Relaxed structures from a DFT study of interstitial O near the interface of SiO2 on the polar faces of 4H-SiC

They can include metastable forms and reference structures, such as a clean host or a free molecule. Learned potentials proposed many of the starting structures, and made any amorphous part.

A periodic cell (C182H16O127Si240, charge -2), relaxed in HSE06:
565
Lattice="10.6704 11.089 0 -11.524 11.089 0 -0.8096 0.6209 25.9901" pbc="T T T"
C 4.059 4.635 0.509
C 3.631 15.722 0.512
C 3.167 7.627 0.634
C -6.589 12.722 0.649
C 2.74 18.711 0.631
C 0.969 5.301 0.726
C -4.942 6.861 0.709
C 6.154 6.865 0.708
C -2.823 9.029 0.708
C 8.27 9.032 0.707
C -3.559 12.134 0.736
C 7.534 12.136 0.737
C 4.507 12.722 0.657
C 0.542 16.389 0.734
C 1.886 2.381 0.762
C -1.085 3.053 0.794
C -1.914 6.067 0.814
C 0.182 8.289 0.814
C -5.792 9.816 0.785
C 5.304 9.818 0.791
C -8.781 10.56 0.762
C 2.317 10.562 0.772
C -0.674 11.202 0.778
C 10.422 11.203 0.772
C 1.459 13.47 0.773
C -1.509 14.142 0.8
C -4.491 14.981 0.78
C 6.604 14.979 0.788
C -2.341 17.157 0.813
C -0.248 19.377 0.806
Si 2.751 5.853 1.18
Si -7.898 13.985 1.244
Si 3.199 13.986 1.247
Si 2.323 16.941 1.184
Si -6.222 8.086 1.341
Si 4.875 8.087 1.344
Si -4.064 10.325 1.281
Si 7.032 10.327 1.284
Si -5.788 16.219 1.301
Si 5.309 16.218 1.306
Si 1.465 19.906 1.348
Si 0.606 3.58 1.39
Si -2.361 4.32 1.402
Si -0.227 6.583 1.447
Si -3.244 7.321 1.36
Si 1.893 8.819 1.356
Si -1.116 9.499 1.39
Si -7.064 11.043 1.37
Si 4.034 11.043 1.375
Si -10.065 11.752 1.391
Si 1.031 11.752 1.396
Si -4.926 13.265 1.354
Si 6.17 13.265 1.364
Si 0.179 14.669 1.402
Si -2.789 15.41 1.402
Si -0.655 17.674 1.447
Si -3.672 18.411 1.358
Si -1.545 20.589 1.385
Si -1.894 12.455 1.511
Si 9.203 12.454 1.506
C 2.749 5.846 3.121
C 2.323 16.931 3.129
C -3.223 7.319 3.238
C -6.219 8.069 3.215
C 4.876 8.072 3.222
C 1.904 8.806 3.238
C -4.061 10.31 3.19
C 7.033 10.313 3.197
C -7.062 11.035 3.239
C 4.034 11.036 3.249
C -4.927 13.241 3.227
C 6.165 13.24 3.243
C -7.904 13.989 3.16
C 3.192 13.987 3.169
C -5.796 16.204 3.192
C 5.3 16.199 3.2
C -3.65 18.409 3.236
C 1.476 19.89 3.223
C 0.615 3.611 3.255
C -2.363 4.357 3.268
C -0.223 6.571 3.294
C -1.098 9.52 3.265
C -10.058 11.756 3.26
C 1.04 11.757 3.269
C -1.923 12.477 3.339
C 9.17 12.477 3.333
C 0.191 14.698 3.272
C -2.789 15.446 3.268
C -0.65 17.66 3.294
C -1.529 20.609 3.257
Si 2.335 4.128 3.819
Si 4.446 6.339 3.829
Si -4.508 8.573 3.842
Si 6.591 8.571 3.842
Si -6.21 14.476 3.84
Si 1.913 15.216 3.831
Si 4.02 17.43 3.83
Si 0.207 1.9 3.92
Si -0.651 4.842 3.901
Si -3.66 5.594 3.862
Si 1.496 7.071 3.858
Si -1.517 7.803 3.897
Si -7.495 9.302 3.864
Si 3.605 9.306 3.873
Si 0.617 10.026 3.889
Si -2.373 10.75 3.907
Si 8.727 10.751 3.907
Si -5.35 11.521 3.86
Si 5.744 11.518 3.87
Si -8.34 12.267 3.869
Si 2.757 12.268 3.865
Si -0.219 12.985 3.931
Si -3.23 13.722 3.9
Si 7.87 13.722 3.898
Si 4.881 14.476 3.851
Si -1.082 15.934 3.902
Si -4.088 16.684 3.86
Si 1.069 18.164 3.86
Si -1.944 18.894 3.895
Si 0.19 21.109 3.879
C 2.332 4.138 5.708
C -3.657 5.595 5.748
C 4.452 6.343 5.728
C 1.491 7.078 5.747
C -4.509 8.565 5.736
C 6.589 8.566 5.737
C -7.494 9.289 5.737
C -5.341 11.509 5.731
C -6.198 14.475 5.719
C 4.883 14.468 5.745
C 1.915 15.215 5.736
C -4.081 16.687 5.745
C 4.026 17.428 5.727
C 1.066 18.163 5.748
C 0.188 1.908 5.775
C -0.655 4.849 5.772
C -1.514 7.807 5.773
C 3.606 9.304 5.762
C 0.621 10.031 5.777
C -2.371 10.754 5.78
C 8.723 10.755 5.782
C 5.741 11.505 5.757
C -8.341 12.262 5.758
C 2.756 12.262 5.762
C -0.228 12.987 5.799
C -3.229 13.721 5.772
C 7.864 13.722 5.772
C -1.083 15.939 5.774
C -1.942 18.894 5.77
C 0.189 21.104 5.753
Si 0.647 3.623 6.4
Si -2.367 4.36 6.38
Si 2.758 5.841 6.386
Si -0.216 6.575 6.377
Si -3.236 7.328 6.367
Si -6.219 8.066 6.375
Si 4.884 8.064 6.375
Si -9.188 8.807 6.411
Si 1.906 8.798 6.393
Si -1.087 9.531 6.403
Si -4.084 10.282 6.401
Si 7.017 10.277 6.401
Si -7.043 11.007 6.374
Si 4.036 11.026 6.394
Si -10.067 11.75 6.388
Si 1.052 11.759 6.407
Si -1.951 12.485 6.392
Si 9.153 12.488 6.392
Si -4.948 13.224 6.395
Si 6.157 13.227 6.381
Si -7.906 14.008 6.366
Si 3.183 13.983 6.39
Si 0.211 14.719 6.385
Si -2.8 15.448 6.38
Si -5.793 16.195 6.364
Si 5.301 16.199 6.364
Si 2.333 16.937 6.388
Si -0.641 17.67 6.377
Si -3.659 18.415 6.366
Si -1.509 20.618 6.405
C -0.21 6.582 8.249
C -3.233 7.33 8.239
C -6.961 10.925 8.193
C -10.18 11.72 8.203
C -7.877 14.115 8.184
C -5.779 16.222 8.243
C 5.301 16.191 8.243
C -0.639 17.674 8.249
C -3.663 18.423 8.238
C 0.66 3.616 8.266
C -2.366 4.355 8.253
C 2.75 5.873 8.28
C -6.203 8.035 8.265
C 4.886 8.068 8.266
C -9.185 8.817 8.288
C 1.907 8.808 8.28
C -1.076 9.534 8.283
C -4.055 10.273 8.287
C 7.01 10.28 8.288
C 4.032 11.023 8.287
C 1.051 11.763 8.293
C -1.949 12.48 8.26
C 9.12 12.488 8.259
C -4.959 13.211 8.265
C 6.143 13.215 8.26
C 3.182 13.975 8.285
C 0.216 14.719 8.259
C -2.795 15.447 8.253
C 2.332 16.932 8.282
C -1.532 20.605 8.284
Si -1.932 6.112 8.823
Si -1.489 14.196 8.848
Si -4.546 14.929 8.837
Si 6.568 14.943 8.835
Si -2.361 17.203 8.824
Si -1.033 3.104 8.851
Si 1.055 5.325 8.911
Si -4.933 6.821 8.887
Si -7.92 7.586 8.915
Si 3.184 7.575 8.915
Si 0.201 8.298 8.9
Si -2.791 9.046 8.902
Si -5.765 9.76 8.897
Si 5.308 9.784 8.92
Si 2.329 10.527 8.915
Si -8.733 10.652 8.945
Si -0.668 11.268 8.907
Si -3.67 12.017 8.915
Si 7.439 12.011 8.915
Si 4.451 12.743 8.938
Si -9.52 13.404 8.946
Si 1.479 13.494 8.923
Si -7.483 15.731 8.891
Si 3.604 15.7 8.916
Si 0.625 16.44 8.909
Si -5.353 17.922 8.887
Si -0.21 19.403 8.901
Si -3.229 20.128 8.902
Si -1.123 22.346 8.886
Si -6.761 12.709 8.956
O -8.338 12.261 9.454
C -1.055 3.099 10.715
C -1.937 6.121 10.672
C -1.47 14.183 10.709
C -4.534 14.939 10.692
C 6.552 14.935 10.685
C -2.364 17.207 10.673
C 1.044 5.354 10.826
C -4.932 6.825 10.784
C -7.905 7.552 10.828
C 3.191 7.571 10.821
C 0.193 8.3 10.79
C -2.799 9.044 10.797
C -5.784 9.777 10.818
C 5.308 9.783 10.824
C 2.328 10.525 10.803
C -11.773 11.272 10.793
C -0.664 11.274 10.798
C -3.635 12.012 10.832
C 7.446 12.011 10.825
C 1.48 13.498 10.828
C -7.486 15.704 10.815
C 3.61 15.691 10.822
C 0.624 16.428 10.819
C -5.358 17.92 10.785
C -0.24 19.373 10.797
C -3.231 20.132 10.797
C -8.79 10.448 10.872
C 4.451 12.737 10.866
C -6.574 12.758 10.943
C -9.67 13.55 10.901
Si -2.368 4.353 11.091
Si -2.795 15.444 11.092
Si -1.506 1.424 11.445
Si -5.329 5.092 11.384
Si 2.763 5.837 11.445
Si -0.26 6.565 11.392
Si -3.217 7.299 11.382
Si 1.896 8.798 11.414
Si -1.085 9.544 11.391
Si -4.083 10.282 11.432
Si 7.021 10.279 11.434
Si -10.046 11.766 11.412
Si 1.045 11.764 11.404
Si -1.936 12.514 11.449
Si 6.178 13.252 11.445
Si -5.758 16.176 11.382
Si -0.689 17.649 11.392
Si -3.643 18.387 11.383
Si -1.507 20.634 11.389
Si 0.581 3.642 11.49
Si -6.2 8.063 11.456
Si 4.9 8.057 11.457
Si -7.083 11.001 11.483
Si 4.022 10.996 11.475
Si -4.894 13.26 11.485
Si -7.926 13.983 11.502
Si 3.173 13.988 11.494
Si 0.175 14.711 11.453
Si 2.337 16.928 11.45
Si 1.461 19.856 11.453
C -2.364 4.343 12.816
C -2.782 15.422 12.818
C -5.286 5.079 13.265
C -0.291 6.535 13.297
C -3.201 7.27 13.28
C 1.876 8.795 13.291
C -1.083 9.559 13.262
C -4.079 10.28 13.327
C 7.018 10.278 13.325
C -10.058 11.762 13.285
C 1.05 11.765 13.263
C -5.706 16.168 13.27
C -0.715 17.615 13.296
C -3.624 18.355 13.28
C 1.441 19.857 13.332
C -1.511 20.644 13.264
C -1.52 1.454 13.432
C 0.543 3.64 13.448
C 2.781 5.857 13.357
C -6.182 8.052 13.407
C 4.917 8.053 13.402
C -7.077 10.973 13.424
C 4.02 10.977 13.4
C -1.937 12.541 13.43
C -4.881 13.271 13.423
C 6.191 13.265 13.379
C 0.138 14.713 13.409
C 2.355 16.939 13.359
C -7.942 14.015 13.486
C 3.155 14.005 13.458
Si -3.468 5.439 13.787
Si -1.506 7.815 13.838
Si -1.33 15.883 13.841
Si -3.885 16.523 13.786
Si -1.929 18.901 13.838
Si -2.745 2.883 13.868
Si -0.915 4.799 13.856
Si -6.547 6.297 13.915
Si 4.552 6.294 13.915
Si 1.418 7.068 13.887
Si -10.482 10.04 13.892
Si 0.616 10.044 13.878
Si -2.372 10.776 13.922
Si 8.729 10.775 13.922
Si -3.161 13.971 13.888
Si 0.986 18.142 13.912
Si 0.219 1.875 14.001
Si 2.244 4.194 14.047
Si -4.439 8.528 13.952
Si 6.663 8.523 13.952
Si -7.547 9.212 14.04
Si 3.555 9.212 14.024
Si -5.356 11.517 13.971
Si 5.743 11.517 13.957
Si -8.367 12.234 13.967
Si 2.735 12.233 13.954
Si -0.203 12.961 13.986
Si -6.175 14.501 13.969
Si 4.919 14.501 13.952
Si 1.821 15.279 14.036
C -2.4 4.415 15.133
C -2.791 15.504 15.135
H 1.261 7.145 15.336
H 0.817 18.164 15.361
O -6.312 6.155 15.549
O -1.561 7.944 15.472
O -10.439 10.204 15.544
O 0.67 10.212 15.526
O -1.988 19.028 15.472
O 4.785 6.169 15.55
O -4.11 8.561 15.588
O 6.988 8.559 15.586
O 3.325 8.945 15.648
O -2.363 10.513 15.557
O 8.729 10.511 15.556
O -5.452 11.513 15.595
O 5.635 11.533 15.579
O -8.579 12.112 15.603
O 2.527 12.115 15.587
O -6.007 14.729 15.604
O 5.078 14.71 15.587
O 0.412 1.651 15.67
O 1.998 4.495 15.67
O -7.766 8.93 15.667
O 0 12.745 15.652
O 1.578 15.559 15.66
Si -2.615 9.003 16.114
Si -3.039 20.089 16.113
H -2.424 4.455 16.217
Si -10.004 11.626 16.217
Si 1.101 11.632 16.207
H -2.805 15.554 16.219
Si -6.341 16.015 16.517
Si 4.755 15.997 16.509
H -0.702 1.747 17.081
Si 2.401 5.146 17.096
O 2.434 6.761 17.099
Si -8.022 8.24 17.117
Si 3.073 8.252 17.103
Si -5.308 11.836 17.148
Si 5.786 11.843 17.138
H -1.13 12.847 17.075
Si 1.978 16.216 17.09
O 2.02 17.83 17.107
O -4.079 12.864 17.333
O 7.016 12.867 17.329
O -7.642 15.681 17.419
O 3.456 15.654 17.41
O -4.83 5.271 17.647
O -2.354 8.945 17.685
O -6.639 12.555 17.746
O 4.455 12.559 17.739
O -5.258 16.38 17.658
O -2.779 20.033 17.684
O -6.569 8.185 17.814
O 4.527 8.193 17.794
O -9.878 11.487 17.823
O 1.221 11.498 17.812
O -1.084 1.55 17.947
O -5.038 10.413 17.887
O 6.055 10.416 17.869
O -1.506 12.648 17.942
O -9.019 9.086 18.076
O 2.082 9.105 18.062
O 1.509 4.603 18.334
O 1.081 15.671 18.324
Si -2.917 13.249 18.382
Si 8.177 13.246 18.382
O -2.389 3.779 18.515
O -2.815 14.871 18.515
Si 5.569 9.075 18.637
O -2.156 6.481 18.71
Si -5.527 9.072 18.651
O -2.583 17.572 18.715
Si -2.713 7.99 18.929
Si -9.621 10.317 18.936
Si 1.478 10.328 18.929
Si -3.142 19.08 18.928
O -4.751 19.168 19.043
O -4.321 8.076 19.055
Si -6.976 13.31 19.139
Si 4.122 13.309 19.138
Si -5.228 5.039 19.238
Si -5.655 16.131 19.246
O -8.536 13.701 19.279
O 2.561 13.692 19.284
O -6.047 14.578 19.417
O 5.048 14.577 19.42
Si -2.412 5.075 19.484
Si -2.839 16.164 19.487
Si 1.457 14.8 19.649
Si 1.885 3.719 19.65
H -6.275 5.938 19.712
O 0.072 10.027 19.655
H -6.701 17.027 19.73
O -0.357 21.106 19.663
O 7.747 12.549 19.779
O -3.342 12.552 19.78
O -6.239 9.555 20.005
O 4.855 9.555 19.991
O -3.888 5.232 20.127
O -4.313 16.32 20.134
O 0.528 3.017 20.186
O -8.589 10.661 20.16
O 2.51 10.669 20.153
O 0.101 14.1 20.188
O -2.044 8.596 20.254
O -6.569 12.256 20.284
O 4.537 12.253 20.277
O -2.483 19.688 20.257
O -1.322 4.855 20.649
O -1.746 15.941 20.649
Si -7.043 10.77 20.673
Si 4.057 10.77 20.666
Si -1.004 9.69 20.811
Si -1.436 20.776 20.816
O 2.436 4.659 20.88
O 2.008 15.747 20.873
Si -0.516 3.603 21.289
O -1.849 10.976 21.309
O 9.245 10.976 21.311
Si -2.847 12.254 21.28
Si 8.247 12.254 21.279
Si -0.942 14.689 21.291
O -1.553 2.46 21.73
O -1.977 13.548 21.737
O 1.053 6.697 21.764
O 0.627 17.784 21.762
O -0.238 9.012 22.066
O -0.674 20.095 22.072
Si 1.656 5.247 22.179
O -6.581 10.693 22.224
O 4.518 10.688 22.216
O -4.172 12.028 22.203
O 6.921 12.031 22.203
Si 1.231 16.334 22.176
O 0.412 4.219 22.485
O -0.01 15.306 22.485
Si 0.196 7.635 22.766
Si -0.231 18.719 22.766
Si -5.471 11.536 23.067
Si 5.623 11.534 23.065
O -1.126 6.794 23.221
O -1.549 17.873 23.222
O 2.532 5.501 23.513
O 2.111 16.583 23.509
O -6.292 12.671 23.839
O 4.794 12.662 23.838
O 1.149 7.925 24.045
O 0.723 19.003 24.045
O -2.263 4.462 24.119
O -2.686 15.547 24.123
O -7.415 14.791 24.232
O 3.69 14.79 24.24
O -1.347 2.032 24.331
O -6.025 5.997 24.321
O -7.164 8.187 24.281
O 3.932 8.19 24.281
O -4.426 8.253 24.297
O -8.727 10.113 24.341
O 2.379 10.121 24.349
O -4.928 10.656 24.293
O 6.165 10.655 24.292
O -11.1 11.258 24.344
O -1.757 13.123 24.338
O -6.454 17.088 24.319
O -4.853 19.341 24.296
O -2.387 10.383 24.355
O 0 11.25 24.352
O -8.89 12.665 24.37
O 2.201 12.672 24.382
O -2.816 21.47 24.352
Si -1.508 5.878 24.49
Si -1.932 16.963 24.494
Si -7.847 16.265 24.62
Si 3.252 16.264 24.621
Si -5.782 7.517 24.837
Si 5.314 7.519 24.836
Si -8.658 8.562 24.778
Si 2.439 8.568 24.78
Si -3.783 9.678 24.849
Si 7.311 9.678 24.848
Si -7.443 13.296 24.761
Si 3.653 13.294 24.766
Si -9.6 11.323 24.916
Si 1.499 11.325 24.924
Si -1.464 11.631 24.911
Si 9.63 11.632 24.906
Si -2.303 3.124 25.066
Si -2.72 14.21 25.071
O -0.098 5.676 25.303
O -0.525 16.758 25.311
O -2.549 6.76 25.369
O -4.067 13.229 25.35
O 7.015 13.236 25.35
O -2.974 17.848 25.369
H 0.996 3.009 25.659
H -0.647 8.866 25.71
H -6.631 10.447 25.683
H 4.463 10.45 25.689
H 0.566 14.1 25.67
H -5.266 15.595 25.676
H 5.825 15.586 25.685
H -1.082 19.95 25.703
